BaZnGa (space group P63/mmc), (11-20) surface, 6.5 Å film by rev-vdW-DF2 (remark: doubtful: it includes the strain energy of another functional's geometry) -> surface energy 0.73 J/m2
PuPt2Si2 (space group P4/nmm), (100) surface, 8.4 Å film by PBEsol (remark: not the ground state) -> surface energy 1.49 J/m2
AgCrTe₂ (silver chromium telluride) (space group #166), (101̄0) face, 4.5 Å thick by WC (remark: doubtful: it includes the strain energy of another functional's geometry) -> surface energy 0.50 J/m2
K₂NaScF₆ (potassium sodium scandium fluoride) (space group #87), (100) face, 8.9 Å thick by PET-OMat-S (machine-learned potential) -> surface energy 0.53 J/m2
intermetallic Ca₃Pt₄Ga₂ (space group #12), (010) face, 4.2 Å thick by r2SCAN -> surface energy 1.04 J/m2
Sc₂PBi (space group #160), (112̄0) face, 5.6 Å thick by MS0 (remark: doubtful: it includes the strain energy of another functional's geometry) -> surface energy 1.18 J/m2
Co2CuAl3 (space group P4/mmm), (101) surface, 5.4 Å film by r2SCAN (remark: doubtful: the reference from which the result counts may be unsound) -> surface energy 2.25 J/m2
Pb₄O₂SBr₂ (space group #12), (010) face, 6.1 Å thick by HISS (remark: doubtful: it includes the strain energy of another functional's geometry) -> surface energy 0.43 J/m2
MoFe2Pt3 (space group P4/mmm), (110) surface, 7.6 Å film by EAM (force field) -> surface energy 2.48 J/m2
Ga₄AlPSb₄ (space group #44), (100) face, 6.4 Å thick by rev-vdW-DF2 (remark: doubtful: it includes the strain energy of another functional's geometry) -> surface energy 0.64 J/m2
ZrPt7Si2 (space group I4/mmm), (100) surface, 6.0 Å film by MACE-MPA-0 (machine-learned potential) -> surface energy 1.81 J/m2
intermetallic Nb₇Ru (space group #139), (100) face, 11.4 Å thick by HSE12s (remark: doubtful: it includes the strain energy of another functional's geometry) -> surface energy 2.54 J/m2
Li₂PbO₃ (lithium lead oxide) (space group #15), (010) face, 9.3 Å thick by HSE06 -> surface energy 1.37 J/m2
intermetallic CoCu₃Sn₆ (space group #14), (001) face, 4.6 Å thick by r²SCAN+rVV10 (remark: doubtful: it includes the strain energy of another functional's geometry) -> surface energy 0.91 J/m2
intermetallic CaAu₂Zn₅ (space group #71), (100) face, 9.5 Å thick by r2SCAN -> surface energy 0.96 J/m2
Zr₄GaSnC₂ (zirconium gallium tin carbide) (space group #187), (112̄0) face, 8.3 Å thick by r2SCAN -> surface energy 2.00 J/m2
Rh₆Zn₅B (rhodium zinc boride) (space group #71), (001) face, 12.2 Å thick by HSE06 (remark: doubtful: it includes the strain energy of another functional's geometry) -> surface energy 1.66 J/m2
GaP (space group R-3m), (0001) surface, 12.7 Å film by r2SCAN -> surface energy 1.69 J/m2 [expt.: GaP (F-43m): surface energy 1.5 J/m² (single crystal, (110) face, indentation bend fracture)]
MnFe7 (space group I4/mmm), (100) surface, 7.9 Å film by MEAM (force field) -> surface energy 2.23 J/m2
RaAg₂SnSe₄ (radium silver tin selenide) (space group #23), (010) face, 11.3 Å thick by PET-MAD-S 1.6 (machine-learned potential) -> surface energy 0.29 J/m2
intermetallic Y₈IrZn₂ (space group #12), (110) face, 9.6 Å thick by HSE06 (remark: doubtful: it includes the strain energy of another functional's geometry) -> surface energy 1.03 J/m2
intermetallic TiAl₂ (space group #141), (001) face, 12.1 Å thick by LDA (remark: doubtful: it includes the strain energy of another functional's geometry) -> surface energy 1.87 J/m2
Pd5Cu4 (space group I4/mmm), (101) surface, 6.7 Å film by r²SCAN+SOC (remark: doubtful: it includes the strain energy of another functional's geometry) -> surface energy 1.74 J/m2
V3Cr4 (space group R3m), (11-20) surface, 6.1 Å film by HSE06 (remark: doubtful: it includes the strain energy of another functional's geometry) -> surface energy 3.49 J/m2
CaAg2TeSe4 (space group Imma), (110) surface, 5.7 Å film by r2SCAN -> surface energy 0.21 J/m2
intermetallic LaIr₂In₂ (space group #139), (100) face, 8.6 Å thick by BEEF-vdW (remark: doubtful: it includes the strain energy of another functional's geometry) -> surface energy 0.99 J/m2
Cd₂HgZn₂Se₅ (cadmium mercury zinc selenide) (space group #160), (112̄0) face, 8.3 Å thick by MACE-MPA-0 (machine-learned potential) -> surface energy 0.20 J/m2
intermetallic LaCu₂GaSn (space group #129), (100) face, 10.9 Å thick by HSE06 (remark: doubtful: it includes the strain energy of another functional's geometry) -> surface energy 1.24 J/m2
YHfP₂ (yttrium hafnium phosphide) (space group #166), (112̄0) face, 5.7 Å thick by r2SCAN -> surface energy 1.67 J/m2
intermetallic Pt₄Cu (space group #87), (110) face, 4.3 Å thick by r²SCAN+SOC (remark: doubtful: it includes the strain energy of another functional's geometry) -> surface energy 2.32 J/m2
intermetallic BaAg (space group #62), (010) face, 4.9 Å thick by PBEsol -> surface energy 0.50 J/m2
intermetallic Ta₂Al₃ (space group #43), (100) face, 9.1 Å thick by PET-OMAD-S (machine-learned potential) -> surface energy 1.95 J/m2